Calculated properties

MnCuIn₂S₄ [Fmm2] / PBEsol+DMFT / largest paramagnetic-state d-shell local moment at long times 3.959 μB / instantaneous d-shell moment (maximum over sites) 4.028 μB
Zn₃Cu₂Ni₃ [Immm] / PBEsol+DMFT / largest paramagnetic-state d-shell local moment at long times 0.056 μB / instantaneous d-shell moment (maximum over sites) 0.914 μB / effective mass enhancement 1.254
Co₂Au₉Mn [P4/mmm] / PBEsol+DMFT / largest paramagnetic-state d-shell local moment at long times 3.874 μB / instantaneous d-shell moment (maximum over sites) 3.945 μB
MoTaAsP [Imm2] / PBEsol+DMFT / largest paramagnetic-state d-shell local moment at long times 0.079 μB / instantaneous d-shell moment (maximum over sites) 1.736 μB / effective mass enhancement 1.052
TiCu₂MgSe₄ [I-4] / PBEsol+DMFT / largest paramagnetic-state d-shell local moment at long times 0.000 μB / instantaneous d-shell moment (maximum over sites) 1.492 μB
YFe₂O [Imma], ε_[010] = -0.5%, uniaxial / PBEsol+DMFT (remark: doubtful: the result may have an error that comes from the set-up or the analysis) / largest paramagnetic-state d-shell local moment at long times 0.993 μB / instantaneous d-shell moment (maximum over sites) 1.966 μB / effective mass enhancement 2.513
TiHf₂O₅ [Cmc2₁], at 6 GPa / PBEsol+DMFT / largest paramagnetic-state d-shell local moment at long times 1.859 μB / instantaneous d-shell moment (maximum over sites) 2.026 μB
ZnFe₂RuC [P4/mmm], ε_[001] = +1.2%, uniaxial / PBEsol+DMFT / largest paramagnetic-state d-shell local moment at long times 1.381 μB / instantaneous d-shell moment (maximum over sites) 2.086 μB / effective mass enhancement 3.659
PbNi₉Fe₂ [P4/mmm] / PBEsol+DMFT / largest paramagnetic-state d-shell local moment at long times 2.560 μB / instantaneous d-shell moment (maximum over sites) 2.774 μB
IrMnCaGe₂ [I-4m2] / PBEsol+DMFT / largest paramagnetic-state d-shell local moment at long times 2.675 μB / instantaneous d-shell moment (maximum over sites) 3.036 μB
Pd₂PtTe₃Se₃ [R3] / PBEsol+DMFT / largest paramagnetic-state d-shell local moment at long times 0.033 μB / instantaneous d-shell moment (maximum over sites) 0.869 μB / effective mass enhancement 1.020
ruthenium dioxide [C2/m] / PBEsol+DMFT / largest paramagnetic-state d-shell local moment at long times 0.647 μB / instantaneous d-shell moment (maximum over sites) 1.724 μB / effective mass enhancement 1.604
Cu₅Co₃ [Pmm2] / PBEsol+DMFT / largest paramagnetic-state d-shell local moment at long times 0.974 μB / instantaneous d-shell moment (maximum over sites) 1.641 μB / effective mass enhancement 2.439
PbNiNa₂O₄ [P2/m] / PBEsol+DMFT / largest paramagnetic-state d-shell local moment at long times 1.889 μB / instantaneous d-shell moment (maximum over sites) 1.921 μB
vanadium monoselenide [P6₃/mmc], (0001) biaxial strain, ε = -2% / PBEsol+DMFT (remark: not the ground state) / largest paramagnetic-state d-shell local moment at long times 2.937 μB / instantaneous d-shell moment (maximum over sites) 3.092 μB
SnVW₂Te₈ [P3m1] / PBEsol+DMFT / largest paramagnetic-state d-shell local moment at long times 1.182 μB / instantaneous d-shell moment (maximum over sites) 2.242 μB / effective mass enhancement 1.454
MnCu₂SiS₃Se [Cm] / PBEsol+DMFT / largest paramagnetic-state d-shell local moment at long times 4.796 μB / instantaneous d-shell moment (maximum over sites) 4.818 μB
IrFeCaGe₂ [I-4m2], (100) biaxial strain, ε = -0.75% / PBEsol+DMFT / largest paramagnetic-state d-shell local moment at long times 1.321 μB / instantaneous d-shell moment (maximum over sites) 2.086 μB / effective mass enhancement 2.299
barium titanium selenide [I4/mcm], in the BaZrSe₃ lattice / PBEsol+DMFT / largest paramagnetic-state d-shell local moment at long times 0.000 μB / instantaneous d-shell moment (maximum over sites) 1.480 μB
PdPt₆Fe [P4/mmm] / PBEsol+DMFT / largest paramagnetic-state d-shell local moment at long times 2.932 μB / instantaneous d-shell moment (maximum over sites) 3.076 μB
molybdenum phosphide [P-6m2], (11-20) in-plane biaxial strain of +2%, no out-of-plane cell relaxation / PBEsol+DMFT / largest paramagnetic-state d-shell local moment at long times 0.070 μB / instantaneous d-shell moment (maximum over sites) 1.730 μB / effective mass enhancement 1.097
NaCuMnSe2 [Cm], +1.6% biaxial strain in the (001) plane, other dimensions held / PBEsol+DMFT / largest paramagnetic-state d-shell local moment at long times 4.764 μB / instantaneous d-shell moment (maximum over sites) 4.788 μB
Ni₅Co [P2/m], (100) biaxial strain, ε = +1% / PBEsol+DMFT / largest paramagnetic-state d-shell local moment at long times 1.222 μB / instantaneous d-shell moment (maximum over sites) 1.737 μB / effective mass enhancement 2.481
NbHfBa₂O₆ [Fm-3m], (111) biaxial strain, ε = +2% / PBEsol+DMFT / largest paramagnetic-state d-shell local moment at long times 0.450 μB / instantaneous d-shell moment (maximum over sites) 1.483 μB / effective mass enhancement 1.514